Computed values

C1 Pb1 Si1 Sn1 (space group Pm), superlattice with 2/2 periodicity | r2SCAN meta-GGA | average distance d<sub>avg</sub> from Sn to the 4 nearest atoms 2.413 angstrom | average distance d<sub>avg</sub> from Pb to the 4 nearest atoms 2.503 angstrom